ordered SrSi₁.₅Ge₀.₅O₅ (space group P-1, #2) | rigid-ion Morse (force field) | bulk modulus: 148 GPa
ordered LiGaSTe₀.₅Se₀.₅ (space group C2, #5) | PBEsol | bulk modulus: 39 GPa
Y₃SnC (space group Pm-3m, #221) | PBEsol | bulk modulus: 89 GPa
Ti₃Rh (space group Pm-3n, #223) | PET-OMAD-S (machine-learned potential) (remark: doubtful: the cell is unstable against strain in DFT) | bulk modulus: 141 GPa
Sc₄SbS₄ (space group I4/m, #87) | SevenNet-0 (machine-learned potential) | bulk modulus: 66 GPa
MgBe3O4 (space group Cm) | PBEsol | bulk modulus: 179 GPa
Ni₂Ag₃ (space group R-3m, #166) | PBEsol | bulk modulus: 151 GPa
Ti4C3N (space group Pm-3m) | SevenNet-l3i5 (machine-learned potential) | bulk modulus: 248 GPa
ordered Ta₂Ga₀.₅Al₀.₅C (space group P-6m2, #187) | PBEsol | bulk modulus: 207 GPa
ordered InP₀.₇₅Sb₀.₂₅ (space group I-42m, #121) | PET-OMat-S (machine-learned potential) | bulk modulus: 51 GPa
Li₂AcAlTeSe₂S (space group P1, #1) | PBEsol | bulk modulus: 45 GPa
K₂AgNbO₄ (space group I-4, #82) | PBEsol | bulk modulus: 43 GPa
ordered GdCoSi₁.₅Ge₁.₅ (space group C2, #5) | MACE-MPA-0 (machine-learned potential) | bulk modulus: 125 GPa
4H-copper | PBEsol | bulk modulus: 166 GPa [measured: Cu (Fm-3m): bulk modulus = 140 GPa (cold-drawn)]
Ba₂ZrS₂Se₂ (space group I4/mmm, #139) | PET-OMat-S (machine-learned potential) | bulk modulus: 51 GPa
ordered Rb₂PdSe₁.₅S₀.₅ (space group Cm, #8) | MACE-MPA-0 (machine-learned potential) | bulk modulus: 27 GPa
LuScSi₂O₇ (space group C2, #5) | PBEsol | bulk modulus: 157 GPa
HfZr2O (space group Cmmm) | PBEsol | bulk modulus: 140 GPa
VPdS2 (space group R-3m) | PET-OMat-S (machine-learned potential) | bulk modulus: 109 GPa
Y₃InO (space group Pm-3m, #221) | PBEsol | bulk modulus: 90 GPa
Zr₂TiAu (space group P4/mmm, #123) | EAM (force field) | bulk modulus: 117 GPa
HfZr2B6 (space group P6/mmm) | MACE-MPA-0 (machine-learned potential) | bulk modulus: 254 GPa
VNbMo₆ (space group Amm2, #38) | PBEsol | bulk modulus: 259 GPa
LiThNTe (space group R-3m, #166) | PBEsol | bulk modulus: 72 GPa
SrHOBr (space group P6₃mc, #186) | HSEsol+SOC | bulk modulus: 38 GPa
Mn2P (space group P4/nmm) | PBEsol (remark: not the ground state) | bulk modulus: 179 GPa
Cd4S3Te (space group Cm) | HSEsol+SOC | bulk modulus: 57 GPa
ordered Hf₀.₅Ti₀.₅GeC₂ (space group P3m1, #156) | HSE06 | bulk modulus: 169 GPa
ordered Mg₀.₅Cd₀.₅O (space group R3m, #160) | SevenNet-0 (machine-learned potential) | bulk modulus: 95 GPa
Lu₂Sc₃In₂N₇ (space group R3m, #160) | MACE-MPA-0 (machine-learned potential) | bulk modulus: 182 GPa
InGaAlN₃ (space group Cm, #8) | PBEsol | bulk modulus: 173 GPa
Ti₂CuPb (space group P4/mmm, #123) | HSE12s | bulk modulus: 112 GPa